Within r2SCAN, Sc₆ON₄ (space group C2/m) is found to have a speed of sound (shear waves, polycrystal) of 5.625 km/s and a θ_D from the mean sound velocity of 797.5 K.
ordered Zr₁.₂₅Ti₀.₇₅O (space group Cm) was studied in SevenNet-l3i5 (machine-learned potential), where its speed of sound (shear waves, polycrystal) equals 3.113 km/s and its θ_D from the mean sound velocity equals 428.6 K.
Hf₂Zr₄CoIn₂ (space group Amm2) was studied in PET-OMat-S (machine-learned potential), where its speed of sound (shear waves, polycrystal) equals 2.286 km/s and its θ_D from the mean sound velocity equals 274.0 K.
Within rigid-ion Morse (force field), Ba3ZnNi2O6 (space group C2) is found to have a speed of sound (shear waves, polycrystal) of 2.253 km/s and a θ_D from the mean sound velocity of 291.5 K.